DFT results

| compound | symmetry | case | functional | remark | result |
|---|---|---|---|---|---|
| 4H-SiC | P63mc | interstitial Au, net spin 0 μB at charge +1 and 1 μB at charge 0, in a metastable form at charge +1 | r2SCAN | one charge is never the lowest (negative U) | ΔQ (+1/0) 3.48 amu^½ Å; max. atomic displacement, +1/0 0.27 Å |
| GaN | - | silicon–vacancy defect pair (Si_Ga–V_N), net spin 0 μB at charge +2 and 1 μB at charge +1 | r2SCAN | the pair isn't bound at some charges | ΔQ (+2/+1) 2.44 amu^½ Å; max. atomic displacement, +2/+1 0.14 Å |